Simulation summary

When gaseous n-C3F7OCF=CF2⁺ (doublet, cation of: perfluoro(propyl vinyl ether)) is calculated with ωB97X-D3(BJ), the maximum Hirshfeld spin population on a single F atom is 0.10, the lowest Hirshfeld spin population among the carbon atoms is 0.00, the maximum Hirshfeld spin population on a single C atom is 0.35 and the O Hirshfeld spin population is 0.15.
We ran ωB97X-D3(BJ) on gaseous RuF3(NH2) (name: amidotrifluororuthenium) (remark: a ground state's spin is unsure) and found that its maximum Hirshfeld spin population on a single F atom is 0.20 and its spin population of the amido fragment from Hirshfeld analysis is 0.50.
We ran ωB97X-D3(BJ) on gaseous NbF4Cl⁺ (doublet, cation of: chlorotetrafluoroniobium) and found that its maximum Hirshfeld spin population on a single F atom is 0.01 and its Cl Hirshfeld spin population is 0.97.
We ran ωB97X-D3(BJ) on gaseous C2F5COF⁺ (doublet, cation of: pentafluoropropionyl fluoride) and found that its maximum Hirshfeld spin population on a single F atom is 0.08, its lowest Hirshfeld spin population among the carbon atoms is 0.05, its maximum Hirshfeld spin population on a single C atom is 0.18 and its O Hirshfeld spin population is 0.34.